Calculated properties

Within optPBE-vdW, ScCo2Ga4 (space group #166) is found to have a DOS near EF (about ±0.2 eV) of 0.626 states/eV per atom.
Within DFT-LDA, Ni3AgCuGa3 (space group Pmm2) is found to have a DOS near EF (about ±0.2 eV) of 0.487 states/eV per atom.
Within DFT (PBEsol), MgIrRuCoC (space group #47) is found to have a DOS near EF (about ±0.2 eV) of 0.700 states/eV per atom, a Hill-averaged shear modulus GH of 140.9 GPa, a VRH-averaged elastic modulus E of 354.3 GPa, a ν_VRH of 0.258, a longitudinal sound speed in the polycrystalline material of 6.371 km/s and a polycrystalline transverse sound velocity of 3.641 km/s.
Nb2Mo2AgCu3 (space group P4mm) (+1.6% biaxial strain in the (001) plane, other dimensions held) was studied in TM, where its DOS near EF (about ±0.2 eV) equals 0.790 states/eV per atom.
Within HSE06 hybrid DFT, MnInF6 (space group #166) is found to have a DOS near EF (about ±0.2 eV) of 0.013 states/eV per atom and a maximum local spin moment of 2.606 μ_B.
Within r2SCAN+SOC, La3Ru2Ge3 (space group #12) is found to have a DOS near EF (about ±0.2 eV) of 0.479 states/eV per atom.
Within DFT (PBEsol), sodium titanium disulfide (space group #164) (under 5 GPa) is found to have a DOS near EF (about ±0.2 eV) of 0.501 states/eV per atom and an average electron speed at the Fermi level of 3.731 10⁵ m/s.
Within DFT-LDA, VZrCN (space group R3m) (-1% uniaxial strain along [0001]) is found to have a DOS near EF (about ±0.2 eV) of 0.466 states/eV per atom and an average electron speed at the Fermi level of 3.920 10⁵ m/s.